Computed values

Within HSEsol, the (110) Y₅Bi₄S surface (I4/m) (20.4 Å film) is found to have a work function of 3.80 eV.
Within r2SCAN, a film, in (100) orientation, of Ba₂Ag (about 12 Å thick, with Cu for the outermost Ag) is found to have a work function of 2.57 eV.
Within PBEsol, the (110) Hf₄MoPd₃ surface (P4/mmm) (6.9 Å film) is found to have a work function of 4.13 eV.
Within HSE06, an As_Se center (3-fold site) in a sheet of ordered BiSbSe₁.₅Te₁.₅ (1 in 6) (remark: doubtful) is found to have a work function of 5.49 eV.
the (001) Zr₃CoSi₂ surface (Pnma) (10.3 Å film) was studied in HSE06, where its work function equals 4.05 eV.
Within HSE06, the (100) surface of Cu2In2Sb (C2/m) (8.6 Å film) is found to have a work function of 4.02 eV.
the (100) marcasite-type NiAs₂ surface (4.7 Å film) was studied in LDA, where its work function equals 5.05 eV.
Within TM, the (110) Pt₅Au surface (P4/mmm) (9.9 Å film) is found to have a work function of 5.62 eV.
the (110) ThNiSi surface (I4₁md) (7.1 Å film) was studied in LDA, where its work function equals 3.82 eV.
Within r2SCAN, the (100) BaMnRuP₂ surface (I4̄m2) (5.8 Å film) is found to have a work function of 3.57 eV.
Within HSE06, the (101̄0) ZrTiSn surface (P6̄2m) (6.4 Å film) is found to have a work function of 3.88 eV.
Within PBEsol, the (110) Ru₂CoCuAl₄ surface (P4mm) (10.5 Å film) is found to have a work function of 4.85 eV.
Within MS-PBEl, the (0001) Li₂ZnSi surface (P6₃/mmc) (12.2 Å film) is found to have a work function of 2.10 eV.
Within PBEsol, the (101̄0) Mn₃Rh₂Pt surface (P3̄m1) (3.7 Å film) is found to have a work function of 4.51 eV.
Within AM05, the (112̄0) MgLaAu₂Zn₂ surface (P3̄m1) (6.7 Å film) is found to have a work function of 3.40 eV.
Within HISS, a (100) film of PtZn3 (about 8 Å thick, with Co for the outermost Pt) (remark: doubtful) is found to have a work function of 4.02 eV.